First-principles data

Within DFT (PBEsol), Au2CaSiTe4 [I-42m] (remark: doubtful: the gap is so narrow that the bands may be inverted) is found to have a conduction-band effective mass of 0.05 m0. CsNaZn2P2 [P-3m1, No. 164] was studied in DFT-LDA, where its conduction-band effective mass equals 0.41 m0. Ba3SSe2 [Immm] was studied in DFT (PBEsol) (remark: doubtful), where its conduction-band effective mass equals 0.40 m0. Within DFT (PBEsol), Cu2Al2S3Te [C2] is found to have a conduction-band effective mass of 0.22 m0. Within WC, Sr2SbI [R-3m] is found to have a conduction-band effective mass of 0.39 m0. Within HSE06 hybrid DFT, Na5F4Br [I4/m, No. 87] is found to have a conduction-band effective mass of 0.49 m0. MgHgO2 [C2/c, No. 15] was studied in OFR2, where its conduction-band effective mass equals 0.46 m0. ScInPbI6 [P312, No. 149] was studied in DFT (PBEsol), where its conduction-band effective mass equals 2.28 m0. Within DFT (PBEsol), Cd4SSe2Te [Pmm2] is found to have a conduction-band effective mass of 0.05 m0. SrSnSe2 [Cm] was studied in mBJ, where its conduction-band effective mass equals 0.24 m0. Mg2Al2S2Se3 [P-3m1, No. 164] was studied in rVV10, where its conduction-band effective mass equals 0.18 m0. Within TASK, MgHgZnTe3 [Cm, No. 8] is found to have a conduction-band effective mass of 0.17 m0.